According to r²SCAN on HSE06 geometries, substitutional Se paired with the F interstitial in diamond cubic silicon (charge 0, spin 1/2, about Cs symmetry, nucleus: Si with 3 Si at 2.34 Å and 1 Se at 2.41 Å, 4.15 Å from the atom with the most spin) (remark: probably depends on the cell's size; sensitive to the k-mesh) has a net spin on the atom (in its Voronoi cell) of 0.065 electrons.
At the DD-PBE0 on HSE06 geometries level, a vanadium substitutional on Al in sapphire (alumina) (charge 0, spin 1, about C3 symmetry, nucleus: V with 6 O at 1.94 to 2.03 Å, part of the defect and with the most spin) shows a net spin on the atom (in its Voronoi cell) of 1.839 electrons.
At the HSE06 level, a Hf substitutional on Al paired with a Li substitutional on Al in wurtzite aluminum nitride (space group P63mc, #186) (charge 0, spin 1/2, about C1 symmetry, nucleus: Al with 4 N at 1.87 to 1.89 Å, 1.89 Å from the atom with the most spin, the lower in isotropic coupling's size of 2 such) shows a net spin on the atom (in its Voronoi cell) of -0.001 electrons, a net s spin on the atom (in its PAW sphere) of -0.003 electrons, a net p spin on the atom (in its PAW sphere) of -0.005 electrons and a net d spin on the atom (in its PAW sphere) of 0.004 electrons.
At the r²SCAN on HSE06 geometries level, a Sn substitutional on Ga paired with an As vacancy in ZB gallium arsenide (charge +1, spin 1/2, about Cs symmetry, nucleus: Ga with 3 As at 2.48 to 2.50 Å, with the most spin) (remark: this charge is never the stable one) shows a net spin on the atom (in its Voronoi cell) of 0.371 electrons.
At the HSE06 level, Ni on La's site in hexagonal La2O3 (space group P-3m1) (charge +1, spin 2, about Cs symmetry, nucleus: La with 7 O at 2.32 to 2.68 Å, 5.97 Å from the atom with the most spin) (remark: a lower, rearranged state exists) shows a net spin on the atom (in its Voronoi cell) of 0.013 electrons, a net s spin on the atom (in its PAW sphere) of 0.001 electrons, a net p spin on the atom (in its PAW sphere) of 0.011 electrons, a net d spin on the atom (in its PAW sphere) of -0.002 electrons and a net f spin on the atom (in its PAW sphere) of 0.003 electrons.
At the PBEsol on HSE06 geometries level, a Si substitutional on Hf paired with a W substitutional on Hf in baddeleyite-type hafnium oxide (charge -2, spin 1, about C1 symmetry, nucleus: W with 6 O at 2.02 to 2.24 Å, part of the defect and with the most spin) (remark: may be spin-contaminated) shows a net spin on the atom (in its Voronoi cell) of 2.051 electrons.
According to PBEsol on HSE06 geometries, a Si antisite on the Hf site paired with a Hf vacancy in hafnon (hafnium silicate) (charge -1, spin 1/2, about C1 symmetry, nucleus: Hf with 8 O at 2.08 to 2.30 Å, 4.24 Å from the atom with the most spin) has a net spin on the atom (in its Voronoi cell) of 0.000 electrons.
According to DD-PBE0 on HSE06 geometries, a Cr substitutional on Ge in tetragonal germanium dioxide (charge +1, spin 1/2, about D2h symmetry, nucleus: Ge with 6 O at 1.87 to 1.96 Å, 3.46 Å from the atom with the most spin, mean of 4 alike) has a net spin on the atom (in its Voronoi cell) of 0.003 electrons.
At the DD-PBE0 on HSE06 geometries level, a Tc substitutional on Ga in beta-gallium oxide (space group C2/m, #12) (charge +3, spin 1/2, on the Ga site with 4 O at a mean 1.84 Å, about Cs symmetry, nucleus: Tc with 4 O at 1.73 to 1.76 Å, part of the defect and with the most spin) shows a net spin on the atom (in its Voronoi cell) of 0.696 electrons.
According to HSE06, a F substitutional on O paired with a Nb substitutional on Zr in monoclinic zirconia (charge +1, spin 1/2, on the O site with 3 Zr at a mean 2.09 Å, about C1 symmetry, nucleus: Zr with 7 O at 2.05 to 2.29 Å, 3.37 Å from the atom with the most spin) has a net spin on the atom (in its Voronoi cell) of 0.002 electrons, a net s spin on the atom (in its PAW sphere) of 0.001 electrons and a net d spin on the atom (in its PAW sphere) of 0.001 electrons.
At the DD-PBE0 on HSE06 geometries level, a Ga substitutional on Si paired with a vanadium substitutional on Si in 4H-silicon carbide (4H polytype, charge -1, spin 1/2, on the hexagonal site of Si and the quasi-cubic site of Si, about Cs symmetry, nucleus: Si with 4 C at 1.86 to 1.89 Å, 3.1 Å from the atom with the most spin, mean of 4 alike) shows a net spin on the atom (in its Voronoi cell) of 0.008 electrons.
At the DD-PBE0 on HSE06 geometries level, a Si substitutional on Ga paired with a P vacancy in cubic gallium phosphide (charge -1, spin 1/2, about C1 symmetry, nucleus: Ga with 4 P at 2.35 to 2.37 Å, 4.0 Å from the atom with the most spin) (remark: a lower, rearranged state exists) shows a net spin on the atom (in its Voronoi cell) of 0.024 electrons.
According to HSE06, B on Si's site next to O on N's site in Si2N2O (space group Cmc21) (charge +1, spin 1/2, about C1 symmetry, nucleus: Si with 1 O at 1.60 Å and 3 N at 1.69 to 1.82 Å, 1.82 Å from the atom with the most spin) has a net spin on the atom (in its Voronoi cell) of -0.006 electrons, a net s spin on the atom (in its PAW sphere) of -0.003 electrons, a net p spin on the atom (in its PAW sphere) of -0.008 electrons and a net d spin on the atom (in its PAW sphere) of 0.001 electrons.
At the r²SCAN on HSE06 geometries level, a Fe substitutional on Mg in B1 magnesium oxide (charge +1, spin 5/2, about Oh symmetry, nucleus: Fe with 6 O at 2.05 Å, part of the defect and with the most spin) shows a net spin on the atom (in its Voronoi cell) of 4.160 electrons.
At the DD-PBE0 on HSE06 geometries level, a La substitutional on Hf paired with a Sc substitutional on Hf in HZO (space group Pc, #7) (polar orthorhombic phase, Hf and Zr in alternate (001) planes, charge -1, spin 1/2, about C1 symmetry, nucleus: La with 8 O at 2.30 to 2.94 Å, part of the defect, 2.31 Å from the atom with the most spin) (remark: this charge is never the stable one) shows a net spin on the atom (in its Voronoi cell) of 0.032 electrons.
According to HSE06, Pt on Ge's site in diamond-cubic Ge (space group Fd-3m) (at the measured lattice, charge +1, spin 1/2, about C3v symmetry, nucleus: Ge with 1 Pt at 2.41 Å and 3 Ge at 2.44 to 2.48 Å, 2.41 Å from the atom with the most spin, mean of 3 alike) (remark: sensitive to the k-mesh) has a net spin on the atom (in its Voronoi cell) of 0.037 electrons, a net s spin on the atom (in its PAW sphere) of 0.001 electrons, a net p spin on the atom (in its PAW sphere) of 0.009 electrons and a net d spin on the atom (in its PAW sphere) of 0.004 electrons.
According to PBEsol on HSE06 geometries, a Pt substitutional on Si in zinc-blende SiGe (an ordered alloy, charge +1, spin 1/2, about C3v symmetry, nucleus: Ge with 4 Si at 2.40 Å, 6.01 Å from the atom with the most spin, mean of 3 alike) (remark: sensitive to the k-mesh) has a net spin on the atom (in its Voronoi cell) of 0.026 electrons.
According to r²SCAN on HSE06 geometries, a Cr substitutional on B in c-boron nitride (charge -1, spin 2, about Cs symmetry, nucleus: B with 4 N at 1.50 to 1.59 Å, 2.59 Å from the atom with the most spin) has a net spin on the atom (in its Voronoi cell) of 0.014 electrons.
According to PBEsol on HSE06 geometries, the Rh interstitial in β-silicon nitride (space group P63/m, #176) (charge +2, spin 1/2, about Ci symmetry, nucleus: Si with 4 N at 1.72 to 1.76 Å, 3.5 Å from the atom with the most spin, mean of 2 alike) has a net spin on the atom (in its Voronoi cell) of 0.004 electrons.
According to DD-PBE0 on HSE06 geometries, an In antisite on the P site in zinc-blende indium phosphide (space group F-43m, #216) (charge 0, spin 1, about C3v symmetry, nucleus: In with 4 In at 2.65 to 2.79 Å, part of the defect and with the most spin) has a net spin on the atom (in its Voronoi cell) of 0.541 electrons.
According to HSE06, Sb on Sn's site next to Zn on Sn's site in rutile SnO2 (space group P42/mnm) (charge 0, spin 1/2, about Cs symmetry, nucleus: Sn with 6 O at 2.00 to 2.13 Å, 2.13 Å from the atom with the most spin) has a net spin on the atom (in its Voronoi cell) of -0.006 electrons, a net s spin on the atom (in its PAW sphere) of -0.004 electrons, a net p spin on the atom (in its PAW sphere) of -0.007 electrons, a net d spin on the atom (in its PAW sphere) of -0.002 electrons and a net f spin on the atom (in its PAW sphere) of 0.001 electrons.
At the DD-PBE0 on HSE06 geometries level, a B substitutional on Ga paired with a Fe substitutional on Ga in wurtzite gallium nitride (space group P63mc, #186) (charge 0, spin 5/2, about C1 symmetry, nucleus: Ga with 4 N at 1.94 to 1.95 Å, 3.22 Å from the atom with the most spin) shows a net spin on the atom (in its Voronoi cell) of 0.010 electrons.
At the PBEsol on HSE06 geometries level, a Li substitutional on Zn paired with the F interstitial in IGZO (space group P2/m, #10) (Ga and Zn ordered in rows, charge +1, spin 3/2, about C1 symmetry, nucleus: F with 1 Li at 1.87 Å, 1 Ga at 1.92 Å and 1 Zn at 1.99 Å, part of the defect, 2.32 Å from the atom with the most spin) shows a net spin on the atom (in its Voronoi cell) of 0.061 electrons.